First-principles data

At the r2SCAN+rVV10 level, Pmn21 Cu2CdGeS4(010) on R-3m NaN3(11-20) shows a work of separation of 0.30 J/m², a shortest distance across of 2.07 Å and an interface dipole of 1.11 eV.
At the DFT (r2SCAN) level, the amorphous ZrO2/largely disordered BaNi interface (remark: a learned potential made the glass) shows a work function of the parted electrode of 2.478 eV and a unrelaxed work of separation of 3.081 J/m².
According to r2SCAN with HSE06 band edges, TaV2 on CdS(000-1) (remark: this method failed its lab check) has an electron barrier of 0.28 eV and a hole barrier of 1.88 eV.
At the r2SCAN with HSE06 band edges level, the IrTe2/ZnO(10-10) interface (remark: this method failed its lab check) shows an electron barrier of 0.76 eV and a hole barrier of 1.74 eV.